Calculated properties

According to PBEsol, AlGaAs2 in F-43m has a density of 4.486 g/cm³, a mean distance to the nearest neighbour of 2.455 Å and a lattice constant a of 11.35 Å. At the PBEsol level, tungsten diarsenide in I4/mmm (remark: without LO-TO splitting) shows a highest zone-center phonon frequency of 199 cm⁻¹. According to PBEsol, WMoP3Sb in Cm has a volume of 16 Å³ per atom. At the SCAN level, NbW in Cmmm (at 12 GPa) shows a calculated band gap of 0.0 eV. At the PBEsol level, barium manganese arsenide in I4/mmm ((110) in-plane biaxial strain of +1%) shows a volume of 21 Å³ per atom. At the MS2 level, TiTaNb2Ru4 in Amm2 (at 6 GPa) shows a calculated band gap of 0.0 eV. According to SevenNet-l3i5 (machine-learned potential), LaYTi2O6 in P4/mmm has a volume of 12 Å³ per atom. According to PET-OMat-S (machine-learned potential), cubic ruthenium ditelluride (+3% biaxial strain in (001), no Poisson relaxation) has an energy relative to the unstrained cell of 32.69 meV/atom and a mean in-plane stress, positive in tension of 7.187 GPa. According to PBEsol, NbV3C2N2 in Pmm2 has a density of states within about 0.2 eV of the Fermi level of 0.724 states/eV per atom. At the LDA level, ScGe2SbSe5 in P3m1 shows a formation energy of -0.6 eV per atom. According to PBEsol, FeCoPtNi in Pmmm (remark: doubtful: it includes the strain energy of another functional's geometry) has a formation energy of -0.1 eV per atom. According to PBE+U, a sheet of LiF2 (at the lattice parameters of AgF2) has a work function of 7.7 eV. According to PBEsol, a sheet of gallium(II) telluride (ε_biax = +0.5% in plane) has an ionization potential of 5.0 eV. At the PBE level, GeSiO4 in R-3m shows a formation energy of -2.1 eV per atom. According to LAK, SnGe3Se4 in Pm (under +1.12% shear between [010] and [001]) has a hole mass (harmonic mean over directions) of 0.343 m_e. According to PBE, HfTaV2Si4 in Pmmm (remark: doubtful: it includes the strain energy of another functional's geometry) has a formation energy of -0.3 eV per atom.